First-principles data

barium hexafluorostannate in Fm-3m, no. 225, biaxial ε_∥ = -1.6%, (001) plane | r²SCAN | volume 23 Å3/atom
SrCaGaSbO6 in I-4, no. 82 | MACE-MPA-0 (machine-learned potential) | formation energy per atom -2.4 eV/atom
Sr2SCl2 in R-3m, no. 166, at the lattice parameters of Sr2SBr2 | PET-OMAD-S+D3(BJ) (machine-learned potential) (remark: without LO-TO splitting) | top zone-centre optical mode 236 cm⁻¹
SnMo2S5Se in Cm, no. 8 | rVV10 (remark: without LO-TO splitting) | top zone-centre optical mode 422 cm⁻¹
K2Li2PbO4 in C2/m, no. 12 | MACE-MPA-0 (machine-learned potential) | Hill-averaged shear modulus G_H 26.04 GPa | E_Hill 68.02 GPa | Poisson's ratio (Hill) 0.306 | speed of sound (longitudinal, polycrystalline) 4.453 km/s | v_t (polycrystal) 2.354 km/s | θ_D^el 323.0 K
Rb2LiTcO4 in I-4, no. 82 | MACE-MPA-0 (machine-learned potential) | c44 18.94 GPa | Poisson's ratio (Hill) 0.281 | speed of sound (longitudinal, polycrystalline) 3.730 km/s | v_t (polycrystal) 2.058 km/s | θ_D^el 261.5 K
ordered Mg0.5Zn0.5O in P63mc, no. 186, pressure: 1.5 GPa | PBEsol | volume 12 Å3/atom
ordered NbOI0.5Br1.5 in P1, no. 1, uniaxially strained by +1% along [010] | r2SCAN+rVV10 | calculated band gap 1.0 eV
RuCoPbO6 in P312, no. 149, pressure: 8 GPa | PBEsol (remark: doubtful; without LO-TO splitting) | top zone-centre optical mode 671 cm⁻¹
SrCaPtAg in C2, no. 5 | optPBE-vdW | volume 27 Å3/atom
RuRh2Al3 in P4/mmm, no. 123 | HSE06 | calculated band gap 0.0 eV
Ti3Pt3Ge2Si in I-4m2 | PBEsol (remark: doubtful) | static dielectric constant ε_0 24